Crystal, Space group, Functional, Remark, Result
SrTcO3, Cmc21, HSE06, -, calculated minimum direct band gap 2.95 eV; theoretical density 6.18 g/cm³; formation energy ΔEcp relative to the most competing phases 23 meV per atom
LaSc2NbS6, R-3m, r²SCAN+rVV10, -, formation enthalpy -1.78 eV per atom
LaAgSb2O5, P422, r²SCAN+rVV10, -, volume per atom 18.0 Å³/atom
NbO2 (110), I41/a, r2SCAN, -, surface energy 1.05 J m-2
Fe9(OH)27·5H2O, P1, r²SCAN+U+rVV10, -, volume per atom 8.1 Å³/atom
CuSn(OH)6, P-1, r²SCAN+rVV10, -, bulk modulus B 81 GPa
AlV2F9, P-3m1, r²SCAN+U, the magnetic order is undecided, net spin moment 0.00 μB/atom
La2YB3N6, P-1, r²SCAN+rVV10, -, net spin moment 0.00 μB/atom